Simulation summary

ZrSSe, sheet, biaxial strain ε_∥ = -1.6% / WC / conduction-band effective mass: 0.34 m₀
ordered CuIn0.5Al0.5O2 (P-3m1) / PBE / conduction-band effective mass: 0.53 m₀
K2PdCl4 (P4/mmm) / r²SCAN / conduction-band effective mass: 1.08 m₀
zirconia (P42/nmc), 2.5 GPa / r²SCAN / conduction-band effective mass: 0.82 m₀
ordered Cd0.875Hg0.125Te (Cm) / PBEsol+D3 / conduction-band effective mass: 0.05 m₀
GaAlO3 (Cm), biaxially strained by +1.5% in the (001) plane / PBEsol / conduction-band effective mass: 0.31 m₀
matlockite-type BaFCl (P4/nmm) / LDA / conduction-band effective mass: 0.51 m₀
lanthanum copper oxysulfide (P4/nmm) / AM05 / conduction-band effective mass: 0.60 m₀
Na2YSe2F (Cmmm) / PBEsol / conduction-band effective mass: 0.35 m₀
rhombohedral aluminum carbide, -1.2% axial strain in the [1-100] direction / PBE (remark: doubtful) / conduction-band effective mass: 0.35 m₀
ordered Mg0.5Zn0.5HfO3 (R3) / PBE / conduction-band effective mass: 0.43 m₀
ordered ZrS1.5Se0.5 (P3m1) / PBE+D3(BJ) / conduction-band effective mass: 0.65 m₀
SiGe (R-3m), +1.5% biaxial strain in the (0001) plane / PBE (remark: doubtful: the gap is so narrow that the bands may be inverted) / conduction-band effective mass: 0.05 m₀
ordered InTe0.25Se0.25S0.5, sheet, +2% in-plane uniaxial strain perpendicular to the shortest lattice vector, other dimensions fixed / GLLB-SC / conduction-band effective mass: 0.23 m₀
SrSnO2 (P4mm) / LDA / conduction-band effective mass: 0.41 m₀
WMoS2Se2 (Pm), -4.5% biaxial strain in the (001) plane / revPBE (remark: doubtful) / conduction-band effective mass: 0.42 m₀